Simulation summary

TaAs (P63/mmc), (10-10) surface, 8.7 Å film / r2SCAN+SOC / work function: 4.40 eV